Calculated properties

[PBEsol ΔSCF on r2SCAN geometries] MgO, copper substitutional on magnesium (Cu_Mg), charge -1, atom: O with 5 Mg at 2.00 to 2.08 Å and 1 Cu at 2.23 Å, 2.2 Å from the defect (remark: such values missed their lab check): O 1s core-level shift relative to the perfect crystal = -0.81 eV